First-principles data

compound; symmetry; case; method; remark; result
H interstitial near the SiO₂/GaN(11̄00) interface; -; 2.1 Å into the amorphous SiO2 from interface 1, bonded to 1 O at charge +1, bonded to 1 Ga at charge -1, Fermi level at the VBM of GaN, against H2 molecules; HISS; "one site in one model; the H stays a proton, with its electrons on the stack's own atoms; not checked against measurements"; formation energy (charge 0) 1.16 eV
atomic H adsorbed on Si-terminated MnP-type RhSi(011) (axes b < a < c) precovered with 12.6 H per nm²; -; 1.58 nm² of surface per periodic cell; rev-vdW-DF2; this method missed its lab check on clean surfaces; "formation energy (against H2(g)) 0.09 eV; change in adsorption energy from the clean surface (positive if weaker) 0.38 eV"
SiH₂CH₃* on Si-terminated tetragonal WSi₂(112) precovered with 14.5 Si*/nm²; -; 1.24 nm² of surface per periodic cell; optB88-vdW//rev-vdW-DF2; "the same calculation in rev-vdW-DF2 missed its lab check on clean surfaces; the search may have missed a lower arrangement of the layer"; formation energy (against CH4(g), SiH4(g) and H2(g)) -0.77 eV
CH₂CH₂OH* on dmpd-precovered Ru(0001) (1.3 dmpd/nm²); -; 1.59 nm² cell, dmpd: 2,4-dimethylpentadienyl; r²SCAN+rVV10//rev-vdW-DF2; the same calculation in rev-vdW-DF2 missed its lab check on clean surfaces; formation energy (against CH4(g), H2O(g) and H2(g)) 1.41 eV
interstitial H near the interface of pseudomorphic Al0.5Ga0.5N on GaN(0001); -; 2.4 Å into the Al0.5Ga0.5N from interface 1, the Ga face, (0001), of GaN against Al0.5Ga0.5N, bonded to 1 N at charge +1, bonded to 1 Al + 2 Ga at charge -1, Fermi level at the VBM of GaN, against H2 molecules; HSE06; "one site in one model; not checked against measurements"; "formation energy (charge +1) -0.58 eV; formation energy (charge 0) 2.98 eV; formation energy (charge -1) 4.84 eV"
interstitial hydrogen close to the interface of a-SiO₂ on 1L MoS₂; -; 0.4 Å into the monolayer MoS2 from interface 1, bonded to 1 O at charge +1, bonded to 1 H at charge -1, Fermi level at the VBM of monolayer MoS2, against H2 molecules; HISS; "one site in one model; the defect moves or rebonds away from this site; its depth differs with its charge; not checked against measurements"; formation energy (charge -1) 3.37 eV
CCCHC(O)CO adsorbed on Rh(100); -; -; RPBE//rev-vdW-DF2; the same calculation in rev-vdW-DF2 missed its lab check; formation energy (against CH4(g), H2O(g) and H2(g)) 8.49 eV
adsorbed SiH₃ on Si-terminated Mo₃Si(110) carrying 8.9 pre-adsorbed Cl per nm²; -; 1.35 nm² of surface per periodic cell; r²SCAN+rVV10//rev-vdW-DF2; "the same calculation in rev-vdW-DF2 missed its lab check on clean surfaces; the layer rearranges into a higher form than its reference, and a lower one may exist"; "formation energy (against SiH4(g) and H2(g)) 0.60 eV; change in adsorption energy from the clean surface (positive if weaker) 1.91 eV"
adsorbed H atom on RuAl(110) with mixed Al–Ru termination; -; -; r²SCAN+rVV10//rev-vdW-DF2; "the same calculation in rev-vdW-DF2 missed its lab check; the slab's lower magnetic state isn't used"; formation energy (against H2(g)) -0.80 eV
O_i in the interfacial region of Si₂N₂O on Si(001); -; EF at the VBM of Si, vs. O₂ molecules, 0.3 Å into the Si from interface 2, bonded to 2 Si (charge 0) and 2 Si (charge -2); r2SCAN; "one site in one model; the defect moves or rebonds away from this site; not checked against measurements"; formation energy (charge -2) -1.17 eV
O_i near the SiO₂/4H-SiC(11̄00) interface; -; a-SiO₂, 0.1 Å from interface 2, bonding 3 Si (charge +2) / 2 Si (charge -2), EF = Ev of 4H-SiC, vs. the O₂ molecule; r2SCAN; "one site in one model; its rebonding leaves an atom further out short of a bond; not checked against measurements"; formation energy (charge -1) 1.38 eV
O_i near the a-ZrO₂/a-Al₂O₃ interface; -; 0.2 Å into the amorphous Al2O3 from interface 2, bonded to 1 Al + 1 O + 2 Zr at charge 0, bonded to 2 Al + 1 Zr at charge -2, Fermi level at the VBM of amorphous ZrO2, against O2 molecules; HSE06; "one site in one model; not checked against measurements"; "formation energy (charge 0) 0.74 eV; formation energy (charge -1) 3.16 eV"
H_i near the a-Al₂O₃/a-Si₃N₄ interface; -; host a-Al₂O₃, depth from interface 1: 4.6 Å, bonded neighbors: 1 O at q = +1, 1 Al at q = -1, Fermi level: VBM of a-Si₃N₄, reservoir: H₂ molecules; HSE06; "one site in one model; the H stays a proton, with its electrons on the stack's own atoms; not checked against measurements"; formation energy (charge 0) 1.78 eV
CH₃CCH₃ on the Al-terminated (100) surface of NiAl; -; -; optB88-vdW//rev-vdW-DF2; the same calculation in rev-vdW-DF2 missed its lab check; formation energy (against CH4(g) and H2(g)) 1.47 eV
Hf on Si's site near the interface of pseudomorphic Si0.75Ge0.25 on Si(001); -; 2.1 Å into the Si0.75Ge0.25 from interface 1, at a site bonded to 4 Si, Fermi level at the VBM of Si0.75Ge0.25, against hcp Hf and Si; r2SCAN; "one site in one model; not checked against measurements"; formation energy (charge 0) 2.39 eV
Al(CH₃)F adsorbate on Pt(111); -; -; RPBE//rev-vdW-DF2; "the same calculation in rev-vdW-DF2 missed its lab check; a bond is so stretched that an adsorbate may be little more than its pieces; some starts fell apart, so it may be short-lived"; formation energy (against Al(s), CH4(g), HF(g) and H2(g)) -2.23 eV
atomic H adsorbed on Al-terminated θ-CuAl2(001) precovered with 21.9 H per nm²; -; 1.46 nm² of surface per periodic cell; rev-vdW-DF2; "this method missed its lab check on clean surfaces; the surface itself rearranges"; "formation energy (against H2(g)) 0.29 eV; change in adsorption energy from the clean surface (positive if weaker) 0.38 eV"
HCO adsorbate on the Ir(111) slab with a pre-existing adlayer of 1.9 Cp rings/nm²; -; 1.61 nm² of surface per periodic cell; rev-vdW-DF2; "this method missed its lab check on clean surfaces; the layer has a lower arrangement that the search missed"; formation energy (against CH4(g), H2O(g) and H2(g)) 1.25 eV
H_i in the interfacial region of HfO₂ on Ge(001); -; 2.3 Å into the Ge from interface 2, the lower (001) face of Ge against HfO2, bonded to 2 Ge at charge +1, bonded to 1 Ge at charge -1, Fermi level at the VBM of Ge, against H2 molecules; HSE06; "one site in one model; its depth differs with its charge; not checked against measurements"; formation energy (charge -1) 0.62 eV
an interstitial O2 molecule in amorphous In-Ga-Zn oxide (In:Ga:Zn = 1:4:1); -; at a site beside a void where it rests at charge 0 as a triplet O2 molecule, with O bonded to no metal, and O bonded to In at 2.50 Å, Fermi level at the conduction band minimum, against O2 gas; DD-PBE0; "a learned potential made the glass; not checked against measurements, and a related check on crystals missed; without dispersion; one site in one model"; "formation energy (charge 0) 1.45 eV; formation energy (charge -1) -0.05 eV; formation energy (charge -2) -1.37 eV"
O vacancy near the interface of amorphous HfO₂ on single-layer MoS₂; -; 6.1 Å from interface 2 on the amorphous HfO₂ side, site bound to 3 Hf, Fermi energy at the valence band edge of the MoS₂ monolayer, chemical potential from molecular O₂; HISS; "one site in one model; not converged with the cell's size; a lower structure may be missing; not checked against measurements"; formation energy (charge +2) -0.55 eV
adsorbed CH₂CH on Si/Ti-terminated Ti₅Si₃(0001); -; -; RPBE//rev-vdW-DF2; "the same calculation in rev-vdW-DF2 missed its lab check; the program warned about an electronic state; some starts fell apart, so it may be short-lived"; formation energy (against CH4(g) and H2(g)) 1.71 eV
CH₃C(CH₃)N on the Al-terminated (101̄1) surface of Ni₂Al₃; -; -; RPBE//rev-vdW-DF2; the same calculation in rev-vdW-DF2 missed its lab check; formation energy (against CH4(g), NH3(g) and H2(g)) 2.49 eV
Al1 Rh1; Pm3̄m, #221; neutral Rh vacancy; r2SCAN; not checked against measurements; formation energy (against bulk Rh) 1.98 eV
oxygen vacancy near the interface of silicon (110) with SiO₂; -; d = 2.4 Å into a-SiO₂ from interface 1, 2 Si nearest neighbors, EF − EV(Si) = 0, O₂-molecule chemical potential; HSE06; "one site in one model; not converged with the cell's size; not checked against measurements"; formation energy (charge +2) 7.35 eV
Ge on Si's site near the interface of SiO2 on Si0.75Ge0.25(001) strained to Si; -; 1.8 Å into the amorphous SiO2 from interface 2, at a site bonded to 4 O, Fermi level at the VBM of Si0.75Ge0.25, against Ge and Si; HSE06; "one site in one model; not checked against measurements"; formation energy (charge 0) 3.26 eV
single F-for-O substitution in an amorphous oxide with cation composition In:Ga:Zn = 10:1:1; -; EF at CBM, vs. ½F₂ and ½O₂, original O-site coordination: 1 Zn (2.03 Å) + 3 In (2.13, 2.16, 2.37 Å); HSE06 (relaxed in HSE06); "a learned potential made the glass; not checked against measurements; one site in one model; includes a lasting rearrangement of the glass"; formation energy (charge +1) -1.46 eV
Si2 Ti1; Cmcm, #63; neutral Si vacancy; r2SCAN; not checked against measurements; formation energy (against bulk Si) 0.71 eV
atomic Si adsorbed on Co/Si-terminated CoSi2(110); -; -; r²SCAN+rVV10//rev-vdW-DF2; the same calculation in rev-vdW-DF2 missed its lab check; formation energy (against SiH4(g) and H2(g)) -0.26 eV
O vacancy near the interface of ZrO₂/SiO₂ on Si(001); -; 3.7 Å into the amorphous ZrO2 from interface 3, the second interface of SiO2 with ZrO2, at a site bonded to 3 Zr, Fermi level at the VBM of Si, against O2 molecules; HISS; "one site in one model; not checked against measurements"; "formation energy (charge +1) 5.73 eV; formation energy (charge 0) 6.47 eV"
Zr(N(CH3)2)2 adsorbed on Al-terminated D023-ZrAl3(110); -; -; rev-vdW-DF2; this method missed its lab check; formation energy (against Zr(s), CH4(g), NH3(g) and H2(g)) 1.13 eV
oxygen vacancy near the a-La₂O₃/a-SiO₂ interface; -; 0.5 Å deep in a-La₂O₃ from interface 1, bonded to 2 La and 1 Si, for EF at the valence band edge of a-La₂O₃ and O₂ molecules as the reservoir; r2SCAN; "one site in one model; not checked against measurements"; formation energy (charge 0) 5.68 eV